Pt(001) on ZnO(11−20) (wurtzite structure) was studied in r2SCAN+rVV10 with HSE06 band edges, where its n-SBH equals 0.42 eV. Experimentally, Pt on ZnO has a Schottky barrier for electrons of 0.75 eV (300 K).
Within r2SCAN+rVV10 with HSE06 band edges, the AlF3 (10−10) (rhombohedral trifluoride type)–Ag (111) interface is found to have an n-SBH of 2.30 eV.